DFT-PBEsol run on tetragonal Pb2Ru (space group I4/mcm, no. 140) finished: K0 = 107 GPa
PET-OMAD-S (machine-learned potential) run on cubic W4VZr (space group F-43m, no. 216) finished: speed of sound (longitudinal, polycrystalline) = 4.880 km/s, vt (polycrystal) = 2.448 km/s, Debye temperature ΘD from the average sound velocity = 316.8 K
PET-MAD-S 1.6 (machine-learned potential) run on trigonal TlGeP (space group P3m1, no. 156) finished: K0 = 57 GPa
HSE06+D3(BJ) run on monoclinic Hg3As2I2 (space group C2/m, no. 12), at 1 GPa finished: calculated band gap Eg = 0.00 eV